Calculations on orthorhombic IrMgSi (space group Pnma) with r²SCAN yield a density of 8.81 g/cm³, an energy above competing phases of -72 meV/atom, a cohesive energy of 5.26 eV/atom and a states at Fermi level of 0.35 per eV per atom. Calculations on tetragonal Pb2RbIBr4 (space group I4/mcm) with vdW-DF3-opt2 yield a density of 5.87 g/cm³ and an energy above competing phases of 34 meV/atom.